Calculations on Nb₅Be₂Si (space group I4/mcm) with r2SCAN yield a density ρ of 7.03 g/cm³, an energy relative to the most stable decomposition products of -26 meV atom⁻¹, a cohesive energy per atom of 5.92 eV atom⁻¹ and a DOS(EF) of 0.73 per eV per atom.

Calculations on CrO (space group C2) with r2SCAN+U yield a density ρ of 5.19 g/cm³ and an energy relative to the most stable decomposition products of 231 meV atom⁻¹.

Calculations on ordered Ba₀.₅Ca₀.₅Ga₂O₄ (space group Imm2) with r2SCAN yield a density ρ of 4.97 g/cm³, an energy relative to the most stable decomposition products of -9 meV atom⁻¹ and a cohesive energy per atom of 5.20 eV atom⁻¹.

Calculations on Cs2LiLuCl6 (space group Fm-3m) with r2SCAN yield a density ρ of 3.88 g/cm³, an energy relative to the most stable decomposition products of -18 meV atom⁻¹ and a cohesive energy per atom of 3.95 eV atom⁻¹.